Calculated properties

PBEsol gives substitutional P at the Σ5(310)[001] symmetric tilt grain boundary in fcc Cu (1 P/(0.20 nm² GB), tension ⊥ GB, T = 0 K, fixed lateral cell, 40-site bicrystal, min. width 3.6 Å, GB–GB distance 12 Å, ε vs. clean bicrystal length, tension > 0) a tensile stress at 12% strain of 10.8 GPa, a tensile stress at 15% strain of 9.8 GPa and a tensile stress at 18% strain of 10.1 GPa.